Calculations on Ga16RhSn6SbO40 (space group P1) with r2SCANh yield a computed band gap with SOC of 1.60 eV, a crystallographic density Dx of 5.89 g/cc and a formation energy ΔEcp relative to the most competing phases of 99 meV/atom.